Simulation summary

## cubic W4GeC3 [#215]
WC results
computed band gap: 0.00 eV

## B11 TiCu, P = 16 GPa
DFT-PBEsol results
computed band gap: 0.00 eV